With vdW-DF2, we obtain for FeLaSr2O6 [Fm-3m] (remark: not the ground state) a magnetization M of 0.30 μ_B/atom.
With r2SCAN+rVV10, we obtain for Bi4SnS7 [P-3m1] a volume per atom of 25.8 A^3/atom.